First-principles data

compound, space group, case, theory, result
CsCd4P3 (11-20), "R-3m, no. 166", 4.3 Å slab, r2SCAN, mean distance to the nearest neighbour 2.641 Å; distance between the film's outermost nuclei 4.715 Å; shortest distance between two atoms 2.434 Å
ScSbSe2Te, "R3m, no. 160", "2D form, 3-layer", PBE+D3(BJ), mean distance to the nearest neighbour 2.763 Å; height between the outermost atoms 25.96 Å; mean spacing of the layers 9.589 Å
AuAg, R-3m, "(11-20) surface, 8.8 Å film", PBE, mean distance to the nearest neighbour 2.856 Å; distance between the film's outermost nuclei 7.307 Å; shortest distance between two atoms 2.832 Å
AuInTe2 (11-20), "P3m1, no. 156", 6.8 Å slab, PBEsol, mean distance to the nearest neighbour 2.738 Å; distance between the film's outermost nuclei 5.182 Å; shortest distance between two atoms 2.660 Å
PtGe2 (001), "Pnnm, no. 58", 4.4 Å slab, r2SCAN, mean distance to the nearest neighbour 2.469 Å; distance between the film's outermost nuclei 3.026 Å; shortest distance between two atoms 2.454 Å
WMoTe4, -, sheet, PBEsol, mean distance to the nearest neighbour 2.702 Å; height between the outermost atoms 3.612 Å; lattice constant a 3.487 Å; lattice constant b 6.038 Å; mean distance from Te to its 3 nearest neighbours 2.704 Å
TiZrCN (110), "P4/mmm, no. 123", 9.0 Å slab, r2SCAN, mean distance to the nearest neighbour 2.147 Å; distance between the film's outermost nuclei 6.865 Å; shortest distance between two atoms 2.006 Å
HfTiNbN3, Imm2, "(010) surface, 8.7 Å film", PBEsol, mean distance to the nearest neighbour 2.120 Å; distance between the film's outermost nuclei 6.771 Å; shortest distance between two atoms 2.069 Å
Al2GaPAs2 (100), "Imm2, no. 44", 9.9 Å slab, PBEsol, mean distance to the nearest neighbour 2.394 Å; distance between the film's outermost nuclei 8.460 Å; shortest distance between two atoms 2.326 Å
Sn3S2Se4, "Cm, no. 8", "2D form, 2-layer", PBE+D3(BJ), mean distance to the nearest neighbour 2.654 Å; height between the outermost atoms 9.210 Å; mean spacing of the layers 5.969 Å
PbGe (11-20), "R-3m, no. 166", 5.1 Å slab, LDA, mean distance to the nearest neighbour 2.809 Å; distance between the film's outermost nuclei 3.218 Å; shortest distance between two atoms 2.615 Å
Pt2GeSi (010), "P21/m, no. 11", 5.5 Å slab, PBEsol, mean distance to the nearest neighbour 2.403 Å; distance between the film's outermost nuclei 3.838 Å; shortest distance between two atoms 2.354 Å
AuAsTe2, P3m1, "(11-20) surface, 9.4 Å film", PBEsol, mean distance to the nearest neighbour 2.621 Å; distance between the film's outermost nuclei 6.956 Å; shortest distance between two atoms 2.574 Å
Ni2CuZn (110), "Fm-3m, no. 225", 8.0 Å slab, PBEsol, mean distance to the nearest neighbour 2.417 Å; distance between the film's outermost nuclei 6.369 Å; shortest distance between two atoms 2.409 Å
CuInTe2, I-42d, "(110) surface, 8.7 Å film", LDA, mean distance to the nearest neighbour 2.543 Å; distance between the film's outermost nuclei 6.907 Å; shortest distance between two atoms 2.446 Å
PtPdSi (010), "C2/m, no. 12", 3.9 Å slab, PBEsol, mean distance to the nearest neighbour 2.386 Å; distance between the film's outermost nuclei 2.033 Å; shortest distance between two atoms 2.375 Å